First-principles data

Task: estimate the HISS result for Cl on C's site next to interstitial C in 4H-SiC (P63mc) (on the hexagonal site of C, net spin 0 μB at charge +1 and 1 μB at charge 0, in a metastable form at charge +1) (remark: it has rearranged away from the named sites; this method missed its lab check).
Answer: trap level E_t − E_v (+/0) 2.71 eV and trap depth E_c − E_t (+/0) 0.97 eV

Q: What does DD-r²SCAN give for the Au_Al defect in wurtzite aluminium nitride (P6_3mc) (net magnetization 1 μB (q = -1), 0 μB (q = -2))?
A: The trap level E_t − E_v (-/2-) is 3.25 eV and the trap depth E_c − E_t (-/2-) is 3.40 eV.

Task: estimate the DFT-HSE06 result for the Ti_i defect in 1T-hafnium(IV) sulfide (remark: a lower state may be missing; a less sure level; may be too deep; less sure for a partly filled d or f shell; this method missed its lab check).
Answer: trap level E_t − E_v (2+/+) 1.67 eV and trap depth E_c − E_t (2+/+) 0.19 eV

Task: estimate the DD-r²SCAN result for the La_Al defect in alpha-aluminium oxide (minimum-energy configuration at every charge state) (remark: not checked against measurements).
Answer: trap level E_t − E_v (+/0) 1.71 eV, pressure derivative of the (+1/0) level position above the valence-band maximum -5 meV/GPa and pressure coefficient of the energy separation from the (+1/0) level up to the CBM 55 meV/GPa

Task: estimate the DD-RSH-CAM + a hydrogenic model with r²SCAN's band mass result for La on Pb's site in galena (PbS) (Fm-3m) (remark: spin-orbit coupling matters here, and is left out; less sure for a partly filled d or f shell; this method missed its lab check).
Answer: trap level E_t − E_v (+/0) 0.59 eV and trap depth E_c − E_t (+/0) 0.00 eV

Task: estimate the DFT-r2SCAN result for Tc on In's site in bixbyite In2O3 (Ia-3) (on the In site with 6 O neighbours at a mean 2.19 Å, net spin 2 μB at charge +2 and 3 μB at charge +1, in a metastable form at charge +1) (remark: this method missed its lab check).
Answer: trap level E_t − E_v (2+/+) 1.10 eV and trap depth E_c − E_t (2+/+) 0.57 eV

Q: What does r²SCAN+rVV10 give for Se-substitutional Pt in freestanding ML InSe (remark: such values missed their lab check)?
A: The trap level E_t − E_v (0/-) is 2.42 eV, the trap depth E_c − E_t (0/-) is -0.35 eV and the CTL (0/-1) w.r.t. vacuum is -3.85 eV.

Task: estimate the DFT-r2SCAN result for the V_O defect in wurtzite beryllium monoxide (net magnetization 0 μB (q = 0), 1 μB (q = -1)) (remark: one charge is never the lowest (negative U); this method missed its lab check).
Answer: trap level E_t − E_v (0/-) 7.70 eV and trap depth E_c − E_t (0/-) 0.86 eV

Q: What does r²SCAN+rVV10 with spin–orbit coupling give for scandium ad-atom on a single freestanding sheet of 2H-phase MoTe2 (remark: the same atoms are lower as another defect; such values missed their lab check)?
A: The trap level E_t − E_v (+/0) is 0.65 eV, the trap depth E_c − E_t (+/0) is 0.39 eV, the CTL (+1/0) w.r.t. vacuum is -4.30 eV, the trap level E_t − E_v (0/-) is 1.27 eV, the trap depth E_c − E_t (0/-) is -0.24 eV and the CTL (0/-1) w.r.t. vacuum is -3.67 eV.

Q: What does DFT-HSE06 give for Ca on W's site in 2H-WS2 (P63/mmc)?
A: The trap level E_t − E_v (0/-) is 0.15 eV.

Q: What does r²SCAN+rVV10 with HSE06 band edges give for the Ag_i defect in As2Se3 (arsenic(III) selenide) (C2/m) (remark: a lower state may be missing; less sure for a partly filled d or f shell; a charge may not be stable; this method missed its lab check)?
A: The trap level E_t − E_v (-/3-) is 1.06 eV and the trap depth E_c − E_t (-/3-) is 0.00 eV.

Task: estimate the HSE06 on r²SCAN geometries result for interstitial Ir in amorphous WO3 (most stable site in each amorphous cell, cell-averaged) (remark: not checked against measurements; a learned potential made the glass; charge or spin leaves the guest in some cells).
Answer: trap level E_t − E_v (3+/2+) 2.69 eV